Simulation summary

According to r²SCAN, Ge$_4$Hf$_3$SbTe in Cmcm has an atomic volume of 19.9 Å3/atom.
According to r²SCAN, SrHfP2 in R-3m has an atomic volume of 22.7 Å3/atom.
At the r²SCAN level, ordered KTa$_{0.5}$Nb$_{0.5}$O$_3$ in P$\bar{1}$ shows an atomic volume of 16.2 Å3/atom.
According to r2SCAN+rVV10, LiW4Si9P15 in Cmc21 (no spin) has an atomic volume of 18.7 Å3/atom.
At the r²SCAN level, ordered Na$_{0.25}$Li$_{0.75}$F in Pm$\bar{3}$m shows an atomic volume of 9.3 Å3/atom.
At the r²SCAN level, Co$_2$K$_3$N$_4$Ta in P$\bar{1}$ shows an atomic volume of 19.3 Å3/atom.
According to r2SCAN+U, BiLaO$_3$ in C2/m has an atomic volume of 18.2 Å3/atom.
According to r²SCAN, CrHf2N4 in Fd-3m has an atomic volume of 12.1 Å3/atom.